We ran r2SCAN on the (102) surface plane of monoclinic lithium neodymium oxide (LiNdO<sub>2</sub>) (P2<sub>1</sub>/c, monoclinic) and found that its surface formation energy is 0.98 J/m2.